Within DD-RSH-CAM, silicon at the tellurium position in ZnTe (space group F-43m, cubic) is found to have an emission width at 300 K (electron capture at charge -1) of 0.32 eV.
A carbon interstitial in hexagonal BN was studied in DD-RSH-CAM (remark: a lower state may be missing; this method missed its lab check on levels), where its emission width at 300 K (electron capture at charge 0) equals 0.67 eV.
Within HSE06, a cobalt interstitial in 2H-MoS2 (remark: a lower state may be missing; this method missed its lab check on levels) is found to have an emission width at 300 K (hole capture at charge 0) of 0.19 eV.
Gadolinium at the niobium position in B-Nb2O5 (space group C2/c, monoclinic) was studied in HSE06 (remark: a charge may not be stable), where its emission width at 300 K (electron capture at charge -1) equals 0.78 eV.
Carbon at the nitrogen position in wurtzite GaN was studied in DD-RSH-CAM (remark: this method missed its lab check on levels), where its emission width at 300 K (electron capture at charge 0) equals 0.51 eV.
Within HSE06, titanium at the aluminum position in zinc-blende AlAs (space group F-43m, cubic) (remark: this method missed its lab check on levels) is found to have an emission width at 300 K (electron capture at charge +1) of 0.25 eV.
Boron at the magnesium position in normal spinel Al2MgO4 was studied in HSE06 (remark: a lower state may be missing; a charge may not be stable; this method missed its lab check on levels), where its emission width at 300 K (hole capture at charge 0) equals 1.18 eV.
Within DD-RSH-CAM, molybdenum at the cadmium position in wurtzite CdS is found to have an emission width at 300 K (hole capture at charge +1) of 0.46 eV.